Computed values

Sm<sub>2</sub>B<sub>4</sub>O<sub>9</sub> (P-1) / HSE06 (remark: 4f levels left out) / calculated band gap: 7.2 eV
Sc<sub>4</sub>SnC<sub>2</sub>Se (P-6m2) / r2SCAN (remark: metallic, and in good metals electrons carry most of the heat) / electronic thermal conductivity by Wiedemann Franz at 300 K: 15 W/(m K) / bulk over shear modulus: 1.43 / longitudinal sound speed: 6.62 km/s / transverse sound speed: 3.98 km/s / mean sound speed: 4.41 km/s / Debye temperature: 506 K / minimum lattice thermal conductivity: 1.2 W/(m K)